Calculated properties

Q: What does r²SCAN-D4/SMD//B3LYP-D4 give for the wet-etch step in which aqueous HF and H$_3$O⁺ together break the Ge-O bond of the SiGe oxide model GeF$_3$-OSiH$_3$ (3 further explicit waters, etchant at 1 mol/L, its parts already together, associative path) (remark: this method missed its lab check; the change with temperature is unreliable; rough, as its top isn't a saddle)?
A: The per-bond log10 TST rate (rate in s⁻¹) for 1 M preassociated etchant at T = 80 °C is 5.5.

Task: estimate the r²SCAN-D4/SMD//B3LYP-D4 result for the aqueous cleavage of the Si-O bond of Si(CH(CH3)2)(OH)2-OSiH3 (a cluster model of a low-k film or a silane's monolayer) by HF2⁻ (3 further explicit waters, etchant at 1 mol/L, associative path) (remark: this method missed its lab check; the change with temperature is unreliable).
Answer: log10 of the pseudo-first-order Eyring rate constant per bond in s⁻¹ at 80 °C and 1 mol/L etchant 3.0

Task: estimate the PBE0-D3(BJ)/SMD//B3LYP-D4 result for the aqueous cleavage of the Zr-O bond of Zr(OH)3-OZr(OH)3 (a cluster model of ZrO2) by HF2⁻ (3 further explicit waters, etchant at 1 mol/L, a path on which the metal first binds the new group) (remark: this method missed its lab check; the change with temperature is unreliable; the metal has fewer neighbors than in many solids, so may react far more easily than its film; the metal may hold too few waters; ωB97M-V's barriers on metals are below measured ones; forms with a further bridge, which can be much lower, were left out).
Answer: log10 of the pseudo-first-order Eyring rate constant per bond in s⁻¹ at 80 °C and 1 mol/L etchant 6.1

Task: estimate the r²SCAN-D4/SMD//B3LYP-D4 result for Si–Si bond oxidation by H$_2$O$_2$ in water (SiH$_2$(OH)-Si(SiH$_3$)(GeH$_3$)$_2$ cluster model of SiGe) (3 further explicit waters, etchant at 1 mol/L, multistep oxidation) (remark: this method missed its lab check; the change with temperature is unreliable).
Answer: log10 of the pseudo-first-order Eyring rate constant per bond in s⁻¹ at 80 °C and 1 mol/L etchant 1.9

Task: estimate the LC-ωPBE-D3(BJ)/SMD//B3LYP-D4 result for Ge–Si bond cleavage in GeH$_2$(SiH$_3$)-SiH$_3$ (a cluster model of SiGe) by HF together with H$_3$O⁺ in aqueous solution (3 further explicit waters, etchant at 1 mol/L, its parts already together, direct path with no adduct) (remark: this method missed its lab check; the change with temperature is unreliable; ωB97M-V's barriers for Ge and SiGe are far above those from measured etch rates).
Answer: per-bond log10 TST rate (rate in s⁻¹) for 1 M preassociated etchant at T = 80 °C -27.0

Q: What does LC-ωPBE-D3(BJ)/SMD//B3LYP-D4 give for the aqueous cleavage of the Si-Si bond of SiH2(SiH3)-SiH3 (a cluster model of silicon) by HF with H3O⁺ (3 further explicit waters, etchant at 1 mol/L, its parts already together, direct path with no adduct) (remark: this method missed its lab check; the change with temperature is unreliable)?
A: The per-bond log10 TST rate (rate in s⁻¹) for 1 M preassociated etchant at T = 80 °C is -10.8.

Task: estimate the r²SCAN-D4/SMD//B3LYP-D4 result for the wet-etch step in which aqueous NH$_2$OH, reacting through its O, breaks the Sn-O bond of Sn(OH)$_3$-OSn(OH)$_3$ (cluster model for SnO$_2$) (3 further explicit waters, etchant at 1 mol/L, a path on which the metal first binds the new group) (remark: this method missed its lab check; the change with temperature is unreliable; the metal has fewer neighbors than in many solids, so may react far more easily than its film; the metal may hold too few waters; ωB97M-V's barriers on metals are below measured ones; forms with a further bridge, which can be much lower, were left out).
Answer: log10 of the pseudo-first-order Eyring rate constant per bond in s⁻¹ at 80 °C and 1 mol/L etchant 5.4

Q: What does ωB97M-V/C-PCM//B3LYP-D4 give for Si–O bond cleavage in Si(OH)$_3$-OSiH$_3$ (a cluster model of SiO$_2$) by HF$_2$⁻ in aqueous solution (3 further explicit waters, etchant at 1 mol/L, associative path) (remark: this method missed its lab check; the change with temperature is unreliable)?
A: The log10 of the pseudo-first-order Eyring rate constant per bond in s⁻¹ at 80 °C and 1 mol/L etchant is 4.4.

Q: What does PBE0-D3(BJ)/SMD//B3LYP-D4 give for germanium-silicon bond oxidation by an aqueous etchant of H$_2$O$_2$ plus HCl in the Ge(SiH$_3$)(OH)$_2$-SiH$_3$ cluster used to model SiGe (3 further explicit waters, etchant at 1 mol/L, its parts already together, multistep oxidation) (remark: this method missed its lab check; the change with temperature is unreliable; ωB97M-V's barriers for Ge and SiGe are far above those from measured etch rates)?
A: The per-bond log10 TST rate (rate in s⁻¹) for 1 M preassociated etchant at T = 80 °C is -0.3.

Q: What does ωB97M-V/C-PCM//B3LYP-D4 give for the aqueous cleavage of the Si-Ge bond of SiH(GeH3)(OH)-GeH3 (a cluster model of SiGe) by HF (3 further explicit waters, etchant at 1 mol/L, associative path) (remark: this method missed its lab check; the change with temperature is unreliable; ωB97M-V's barriers for Ge and SiGe are far above those from measured etch rates)?
A: The log10 of the pseudo-first-order Eyring rate constant per bond in s⁻¹ at 80 °C and 1 mol/L etchant is -0.4.

Q: What does PBE0-D3(BJ)/SMD//B3LYP-D4 give for the Ge–H oxidation reaction between the germanium model cluster GeH(GeH$_3$)F-H and H$_2$O$_2$ in water (3 further explicit waters, etchant at 1 mol/L, multistep oxidation) (remark: this method missed its lab check; the change with temperature is unreliable; ωB97M-V's barriers for Ge and SiGe are far above those from measured etch rates)?
A: The log10 of the pseudo-first-order Eyring rate constant per bond in s⁻¹ at 80 °C and 1 mol/L etchant is -7.9.

Task: estimate the PBE0-D3(BJ)/SMD//B3LYP-D4 result for the silicon nitride wet-etch step in which aqueous HF with H$_3$PO$_4$ breaks the Si-N bond of the model cluster Si(NHSiH$_3$)$_3$-NH$_2$ (3 further explicit waters, etchant at 1 mol/L, its parts already together, associative path) (remark: this method missed its lab check; the change with temperature is unreliable; ωB97M-V's Si-N barriers are far below those from measured etch rates).
Answer: per-bond log10 TST rate (rate in s⁻¹) for 1 M preassociated etchant at T = 80 °C 2.6 and per-bond log10 TST rate (rate in s⁻¹) for 1 M preassociated etchant at T = 160 °C 4.6

Task: estimate the r²SCAN-D4/SMD//B3LYP-D4 result for B–O cleavage of [B(OH)$_3$-OSiH$_3$]⁻(aq) by OH⁻(aq) (borosilicate glass cluster model) (3 further explicit waters, etchant at 1 mol/L, dissociative path) (remark: this method missed its lab check; the change with temperature is unreliable; continuum solvation is poor at so high a charge).
Answer: log10 of the pseudo-first-order Eyring rate constant per bond in s⁻¹ at 80 °C and 1 mol/L etchant 4.5

Q: What does r²SCAN-D4/SMD//B3LYP-D4 give for In–As bond cleavage in In(OH)$_2$(H$_2$O)-AsH$_2$ (a cluster model of InAs) by HBr in aqueous solution (3 further explicit waters, etchant at 1 mol/L, its parts already together, a path on which the metal first binds the new group) (remark: this method missed its lab check; the change with temperature is unreliable; the metal has fewer neighbors than in many solids, so may react far more easily than its film; the metal may hold too few waters; ωB97M-V's barriers on metals are below measured ones)?
A: The per-bond log10 TST rate (rate in s⁻¹) for 1 M preassociated etchant at T = 80 °C is -0.7.

Q: What does DLPNO-CCSD(T)/CBS//B3LYP-D4 plus ωB97M-V/SMD solvation give for HF-induced Si–C bond scission in SiF$_3$–CH$_3$ (low-k OSG cluster model) in water (4 further explicit waters, etchant at 1 mol/L, associative path) (remark: this method missed its lab check; the change with temperature is unreliable)?
A: The log10 of the pseudo-first-order Eyring rate constant per bond in s⁻¹ at 80 °C and 1 mol/L etchant is -10.7.

Q: What does LC-ωPBE-D3(BJ)/SMD//B3LYP-D4 give for H$_3$PO$_4$-assisted hydrolysis of the Si–N bond in the silicon nitride cluster model Si(NH$_2$)$_3$-NHSiF$_3$ in aqueous solution (3 further explicit waters, etchant at 1 mol/L, associative path) (remark: this method missed its lab check; the change with temperature is unreliable; probably overstates the barrier, as another protonated group would leave first; ωB97M-V's Si-N barriers are far below those from measured etch rates)?
A: The log10 of the pseudo-first-order Eyring rate constant per bond in s⁻¹ at 80 °C and 1 mol/L etchant is -5.9 and the log10 of the pseudo-first-order Eyring rate constant per bond in s⁻¹ at 160 °C and 1 mol/L etchant is -2.2.

Task: estimate the PBE0-D3(BJ)/SMD//B3LYP-D4 result for the reaction in water in which HF, acting with H$_3$PO$_4$, cleaves the Si–O bond of a Si(OH)$_3$-OSi(OH)$_3$ cluster used to model SiO$_2$ (3 further explicit waters, etchant at 1 mol/L, its parts already together, associative path) (remark: this method missed its lab check; the change with temperature is unreliable).
Answer: per-bond log10 TST rate (rate in s⁻¹) for 1 M preassociated etchant at T = 80 °C 2.8 and per-bond log10 TST rate (rate in s⁻¹) for 1 M preassociated etchant at T = 160 °C 2.3

Q: What does DLPNO-CCSD(T)/CBS//B3LYP-D4 plus ωB97M-V/SMD solvation give for the aqueous-phase reaction of F⁻ with Si(OH)$_3$-SiH$_3$ (Si cluster model) that breaks the Si-Si bond (3 further explicit waters, etchant at 1 mol/L, associative path) (remark: this method missed its lab check; the change with temperature is unreliable)?
A: The log10 of the pseudo-first-order Eyring rate constant per bond in s⁻¹ at 80 °C and 1 mol/L etchant is 3.0.

Q: What does PBE0-D3(BJ)/SMD//B3LYP-D4 give for the aqueous cleavage of the Si-Cl bond of SiH(SiH3)2-Cl (a cluster model of silicon after a halogen's etch) by acid hydrolysis with H3O⁺ (3 further explicit waters, etchant at 1 mol/L, direct path with no adduct) (remark: this method missed its lab check; the change with temperature is unreliable; probably too high, as the hydronium must stay beside the bond)?
A: The log10 of the pseudo-first-order Eyring rate constant per bond in s⁻¹ at 80 °C and 1 mol/L etchant is -4.7 and the log10 of the pseudo-first-order Eyring rate constant per bond in s⁻¹ at 160 °C and 1 mol/L etchant is -3.3.

Q: What does PBE0-D3(BJ)/SMD//B3LYP-D4 give for the aqueous cleavage of the Sc-O bond of ScF2(H2O)-OSc(OH)2(H2O) (a cluster model of Sc2O3) by water (3 further explicit waters, in pure water, hydrolysis) (remark: this method missed its lab check; the change with temperature is unreliable; the metal has fewer neighbors than in many solids, so may react far more easily than its film; the metal may hold too few waters; ωB97M-V's barriers on metals are below measured ones; forms with a further bridge, which can be much lower, were left out)?
A: The log₁₀(k$_{TST}$/s⁻¹) per bond (pure H₂O, 80 °C) is 5.8 and the log₁₀(k$_{TST}$/s⁻¹) per bond (pure H₂O, 160 °C) is 7.0.

Q: What does LC-ωPBE-D3(BJ)/SMD//B3LYP-D4 give for the aqueous hydrolysis of the Si-N bond of Si(NH$_2$)$_2$(OH)-NHSiH$_3$ (Si3N4 cluster model) assisted by F⁻ (3 further explicit waters, etchant at 1 mol/L, associative path) (remark: this method missed its lab check; the change with temperature is unreliable; ωB97M-V's Si-N barriers are far below those from measured etch rates)?
A: The log10 of the pseudo-first-order Eyring rate constant per bond in s⁻¹ at 80 °C and 1 mol/L etchant is -0.3.

Q: What does LC-ωPBE-D3(BJ)/SMD//B3LYP-D4 give for the aqueous cleavage of the Si-O bond of Si(OH)3-OPO(OH)2 (a cluster model of phosphosilicate glass) by HF with H3O⁺ (3 further explicit waters, etchant at 1 mol/L, its parts already together, associative path) (remark: this method missed its lab check; the change with temperature is unreliable)?
A: The per-bond log10 TST rate (rate in s⁻¹) for 1 M preassociated etchant at T = 80 °C is 6.0.

Q: What does r²SCAN-D4/SMD//B3LYP-D4 give for the aqueous reaction Si(OH)$_3$-CH$_3$ + H2O (Si–C cleavage, low-k organosilicate cluster model) (3 further explicit waters, in pure water, associative path) (remark: this method missed its lab check; the change with temperature is unreliable)?
A: The log₁₀(k$_{TST}$/s⁻¹) per bond (pure H₂O, 80 °C) is -16.1 and the log₁₀(k$_{TST}$/s⁻¹) per bond (pure H₂O, 160 °C) is -12.6.

Q: What does ωB97M-V/C-PCM//B3LYP-D4 give for the aqueous cleavage of the Si-O bond of Si(OH)2F-OSiH3 (a cluster model of SiO2) by water (helped by NH4⁺) (3 further explicit waters, etchant at 1 mol/L, associative path) (remark: this method missed its lab check; the change with temperature is unreliable)?
A: The log10 of the pseudo-first-order Eyring rate constant per bond in s⁻¹ at 80 °C and 1 mol/L etchant is 1.1.

Task: estimate the ωB97M-V/C-PCM//B3LYP-D4 result for the aqueous oxidation of the Si-Si bond of SiH-Si across the dimer of a nine-atom cage cut from Si(100) and capped with H (a cluster model of silicon) by HO2⁻ (3 further explicit waters, etchant at 1 mol/L, multistep oxidation) (remark: this method missed its lab check; the change with temperature is unreliable).
Answer: log10 of the pseudo-first-order Eyring rate constant per bond in s⁻¹ at 80 °C and 1 mol/L etchant 5.5

Task: estimate the PBE0-D3(BJ)/SMD//B3LYP-D4 result for the aqueous cleavage of the Si-O bond of Si(OSiH3)2Cl-OSiH3 (a cluster model of SiO2) by HF with H3O⁺ (3 further explicit waters, etchant at 1 mol/L, its parts already together, associative path) (remark: this method missed its lab check; the change with temperature is unreliable).
Answer: per-bond log10 TST rate (rate in s⁻¹) for 1 M preassociated etchant at T = 80 °C -0.3

Task: estimate the LC-ωPBE-D3(BJ)/SMD//B3LYP-D4 result for the attack of H$_3$PO$_4$(aq) that breaks the Si–N bond of Si(NHSiH$_3$)$_2$F-NHSiH$_3$ (a cluster representing silicon nitride) (3 further explicit waters, etchant at 1 mol/L, associative path) (remark: this method missed its lab check; the change with temperature is unreliable; ωB97M-V's Si-N barriers are far below those from measured etch rates).
Answer: log10 of the pseudo-first-order Eyring rate constant per bond in s⁻¹ at 80 °C and 1 mol/L etchant 5.1 and log10 of the pseudo-first-order Eyring rate constant per bond in s⁻¹ at 160 °C and 1 mol/L etchant 4.7

Task: estimate the r²SCAN-D4/SMD//B3LYP-D4 result for In–O bond cleavage in In(OH)F(H$_2$O)-OIn(OH)$_2$(H$_2$O) (a cluster model of In$_2$O$_3$) by HF together with H$_3$O⁺ in aqueous solution (3 further explicit waters, etchant at 1 mol/L, its parts already together, a path on which the metal first binds the new group) (remark: this method missed its lab check; the change with temperature is unreliable; the metal has fewer neighbors than in many solids, so may react far more easily than its film; the metal may hold too few waters; ωB97M-V's barriers on metals are below measured ones; forms with a further bridge, which can be much lower, were left out).
Answer: per-bond log10 TST rate (rate in s⁻¹) for 1 M preassociated etchant at T = 80 °C 6.1

Task: estimate the r²SCAN-D4/SMD//B3LYP-D4 result for the cleavage of the Ge–O bond by HCl in water for the Ge(OH)$_3$-OSi(OH)$_3$ cluster model of oxidized SiGe (3 further explicit waters, etchant at 1 mol/L, its parts already together, associative path) (remark: this method missed its lab check; the change with temperature is unreliable).
Answer: per-bond log10 TST rate (rate in s⁻¹) for 1 M preassociated etchant at T = 80 °C 7.4

Q: What does ωB97M-V/C-PCM//B3LYP-D4 give for the attack of an F⁻ ion on Ge(GeH$_3$)$_2$F–H (a cluster mimicking germanium) with Ge–H bond cleavage under aqueous conditions (3 further explicit waters, etchant at 1 mol/L, associative path) (remark: this method missed its lab check; the change with temperature is unreliable; ωB97M-V's barriers for Ge and SiGe are far above those from measured etch rates)?
A: The log10 of the pseudo-first-order Eyring rate constant per bond in s⁻¹ at 80 °C and 1 mol/L etchant is -11.9.

Task: estimate the LC-ωPBE-D3(BJ)/SMD//B3LYP-D4 result for the aqueous-phase HF attack that cleaves the Y–O bond of the Y-silicate model cluster Y(OH)$_2$(H$_2$O)-OSi(OH)$_3$ (3 further explicit waters, etchant at 1 mol/L, a path on which the metal first binds the new group) (remark: this method missed its lab check; the change with temperature is unreliable; the metal has fewer neighbors than in many solids, so may react far more easily than its film; the metal may hold too few waters; ωB97M-V's barriers on metals are below measured ones; forms with a further bridge, which can be much lower, were left out).
Answer: log10 of the pseudo-first-order Eyring rate constant per bond in s⁻¹ at 80 °C and 1 mol/L etchant 6.3

Q: What does LC-ωPBE-D3(BJ)/SMD//B3LYP-D4 give for the oxidation of the Ge-H bond in the SiGe cluster model GeH(SiH$_3$)$_2$-H by aqueous peracetic acid (3 further explicit waters, etchant at 1 mol/L, one-step oxidation) (remark: this method missed its lab check; the change with temperature is unreliable; B3LYP-D4 and ωB97M-V disagree, so the saddle may be misplaced; ωB97M-V's barriers for Ge and SiGe are far above those from measured etch rates)?
A: The log10 of the pseudo-first-order Eyring rate constant per bond in s⁻¹ at 80 °C and 1 mol/L etchant is -10.9.